DFT results

According to r²SCAN+rVV10, the reaction O-H* + SiH3Cl → O-SiH3* + HCl (first ligand exchange) on (101)-oriented alpha-cristobalite SiO2 with a silanol number of 4.9 OH/nm2 (all single silanols) (computational cell spanning 1.63 nm^2) has a new Si-O bond length in the product of 1.65 angstrom.
At the r²SCAN+rVV10 level, the reaction O-H* + Si2Cl6 → O-Si(SiCl3)Cl2* + HCl (first ligand exchange; SiCl3 = trichlorosilyl) on hydroxylated α-Al2O3(0001) surface bearing 5.1 terminal OH and 5.1 bridging OH per nm² (computational cell spanning 1.37 nm^2) shows a new Si-O bond length in the product of 1.58 angstrom.
According to r²SCAN+rVV10, the reaction O-H* + O-SiH2I* → (O)2SiH2* + HI (later ligand exchange; following O-H* + SiH2I2 → O-SiH2I* + HI; the grafted Si is bonded to one O of the surface) on OH-terminated amorphous InGaZnO4 (6.9 OH/nm²) (1.16 nm² simulation cell) (remark: one patch of a glass that a learned potential made) has a length of the newly formed Si-O bond in the product of 1.63 angstrom.